| Crystal | Symmetry | Case | Method | Remark | Substitution energy [eV] |
|---|---|---|---|---|---|
| tetragonal Al2 As3 Ga4 P3 | No. 115 | point defect In_Ga (site 1 of 2), site fraction 1/16 | HSE06 | - | 0.44 |
| rhombohedral Al3 Ni1 Ta2 | No. 166 | point defect In_Al, site fraction 1/12 | optPBE-vdW | - | 1.76 |
| orthorhombic Ir1 Nb1 | No. 51 | point defect Hf_Nb (site 1 of 2), site fraction 1/12 | TM | doubtful: it includes the strain energy of another functional's geometry | -0.37 |
| triclinic B1 S1 Se1 | No. 2 | point defect Sb_Se, site fraction 1/12 | r2SCAN+D3(BJ)-ATM | doubtful: it includes the strain energy of another functional's geometry | 1.23 |